Calculated properties

- α-Mg3Sb2, +1.6% uniaxial strain parallel to [0001]: GW (G0W0@PBE) (remark: doubtful: the k-points may have missed a band edge, or a crossing of bands) calculated E_gap 0.60 eV; vs expt.: unstrained Mg3Sb2 (hexagonal, P-3m1): band gap = 0.82 eV